{"compound": "NiPt3Cu2", "space_group": "P4/mmm, No. 123", "method": "r2SCAN", "remark": "metallic, and in good metals electrons carry most of the heat", "bulk modulus divided by modulus of rigidity": 2.90, "speed of longitudinal sound waves [km s⁻¹]": 4.47, "speed of sound (transverse waves) [km s⁻¹]": 2.17, "mean sound velocity vm [km s⁻¹]": 2.44, "θD [K]": 306, "amorphous limit of the lattice thermal conductivity [W/(m·K)]": 0.87}
{"compound": "Ba3AlO4", "space_group": "Pnma", "method": "r2SCAN", "bulk modulus divided by modulus of rigidity": 1.94, "speed of longitudinal sound waves [km s⁻¹]": 4.47, "speed of sound (transverse waves) [km s⁻¹]": 2.47, "mean sound velocity vm [km s⁻¹]": 2.76, "θD [K]": 304, "amorphous limit of the lattice thermal conductivity [W/(m·K)]": 0.72}
{"compound": "Sc4FeIn3", "space_group": "P4/mmm", "method": "r2SCAN", "remark": "metallic, and in good metals electrons carry most of the heat", "bulk modulus divided by modulus of rigidity": 2.26, "speed of longitudinal sound waves [km s⁻¹]": 4.52, "speed of sound (transverse waves) [km s⁻¹]": 2.39, "mean sound velocity vm [km s⁻¹]": 2.67, "θD [K]": 289, "amorphous limit of the lattice thermal conductivity [W/(m·K)]": 0.68}
{"compound": "Ir3GeB", "space_group": "P21/m, No. 11", "method": "r2SCAN", "remark": "metallic, and in good metals electrons carry most of the heat", "bulk modulus divided by modulus of rigidity": 3.04, "speed of longitudinal sound waves [km s⁻¹]": 4.84, "speed of sound (transverse waves) [km s⁻¹]": 2.32, "mean sound velocity vm [km s⁻¹]": 2.60, "θD [K]": 329, "amorphous limit of the lattice thermal conductivity [W/(m·K)]": 0.95}
{"compound": "(H3O)NO3", "space_group": "Pna21", "method": "r2SCAN+rVV10", "bulk modulus divided by modulus of rigidity": 1.77, "speed of longitudinal sound waves [km s⁻¹]": 3.97, "speed of sound (transverse waves) [km s⁻¹]": 2.26, "mean sound velocity vm [km s⁻¹]": 2.51, "θD [K]": 364, "amorphous limit of the lattice thermal conductivity [W/(m·K)]": 1.1}
{"compound": "ScMn6GaGe5", "space_group": "P-6m2, No. 187", "method": "r2SCAN", "remark": "metallic, and in good metals electrons carry most of the heat", "bulk modulus divided by modulus of rigidity": 1.42, "speed of longitudinal sound waves [km s⁻¹]": 5.93, "speed of sound (transverse waves) [km s⁻¹]": 3.58, "mean sound velocity vm [km s⁻¹]": 3.95, "θD [K]": 485, "amorphous limit of the lattice thermal conductivity [W/(m·K)]": 1.2}
{"compound": "Sc2VC3", "space_group": "Pbam, No. 55", "method": "r2SCAN", "remark": "metallic, and in good metals electrons carry most of the heat", "bulk modulus divided by modulus of rigidity": 1.49, "speed of longitudinal sound waves [km s⁻¹]": 9.13, "speed of sound (transverse waves) [km s⁻¹]": 5.43, "mean sound velocity vm [km s⁻¹]": 6.02, "θD [K]": 796, "amorphous limit of the lattice thermal conductivity [W/(m·K)]": 2.2}
{"compound": "In2CrTiF8", "space_group": "P-1", "method": "r2SCAN+U+rVV10", "bulk modulus divided by modulus of rigidity": 1.77, "speed of longitudinal sound waves [km s⁻¹]": 3.96, "speed of sound (transverse waves) [km s⁻¹]": 2.25, "mean sound velocity vm [km s⁻¹]": 2.50, "θD [K]": 307, "amorphous limit of the lattice thermal conductivity [W/(m·K)]": 0.80}
{"compound": "YPd7Te2", "space_group": "I4/mmm, No. 139", "method": "r2SCAN", "remark": "metallic, and in good metals electrons carry most of the heat", "bulk modulus divided by modulus of rigidity": 4.24, "speed of longitudinal sound waves [km s⁻¹]": 4.09, "speed of sound (transverse waves) [km s⁻¹]": 1.73, "mean sound velocity vm [km s⁻¹]": 1.96, "θD [K]": 219, "amorphous limit of the lattice thermal conductivity [W/(m·K)]": 0.59}
{"compound": "LaYIrO6", "space_group": "P-31c, No. 163", "method": "r2SCAN", "bulk modulus divided by modulus of rigidity": 2.66, "speed of longitudinal sound waves [km s⁻¹]": 5.43, "speed of sound (transverse waves) [km s⁻¹]": 2.72, "mean sound velocity vm [km s⁻¹]": 3.05, "θD [K]": 370, "amorphous limit of the lattice thermal conductivity [W/(m·K)]": 1.0}
{"compound": "Sc5Zn2Te", "space_group": "I4/mcm, No. 140", "method": "r2SCAN", "remark": "metallic, and in good metals electrons carry most of the heat", "bulk modulus divided by modulus of rigidity": 1.62, "speed of longitudinal sound waves [km s⁻¹]": 5.26, "speed of sound (transverse waves) [km s⁻¹]": 3.06, "mean sound velocity vm [km s⁻¹]": 3.40, "θD [K]": 365, "amorphous limit of the lattice thermal conductivity [W/(m·K)]": 0.83}
{"compound": "MnScInBr6", "space_group": "P312, No. 149", "method": "r2SCAN+U+rVV10", "bulk modulus divided by modulus of rigidity": 2.68, "speed of longitudinal sound waves [km s⁻¹]": 2.73, "speed of sound (transverse waves) [km s⁻¹]": 1.36, "mean sound velocity vm [km s⁻¹]": 1.53, "θD [K]": 144, "amorphous limit of the lattice thermal conductivity [W/(m·K)]": 0.30}